Simulation summary

ZnIrF6 in P-31c, no. 163 / DFT-PBEsol / calculated bandgap energy 0.0 eV
C11H12FAtN4O3 in P1, no. 1 / HSE06+D3 / calculated bandgap energy 3.9 eV
C16H6F4N2O2 in P21/c, no. 14, at 4 GPa / HISS / calculated bandgap energy 1.8 eV
In3AlN2P2 in Pmm2, no. 25 / DFT (r2SCAN) / calculated bandgap energy 0.0 eV
CoRu5Sn6 in C2/m, no. 12, (001) in-plane biaxial strain of +2.4%, no out-of-plane cell relaxation / hybrid DFT (HSE06) (remark: doubtful: the cell isn't fully relaxed) / calculated bandgap energy 0.0 eV
Mo3Pt12Al in P4/mmm, on the lattice of Cr3Pt12Al / DFT (r2SCAN) / calculated bandgap energy 0.0 eV
Bi12HfO20 in I23 / DFT (r2SCAN) / calculated bandgap energy 2.7 eV
W5MoN6 in P3m1, no. 156 / rev-vdW-DF2 / calculated bandgap energy 0.0 eV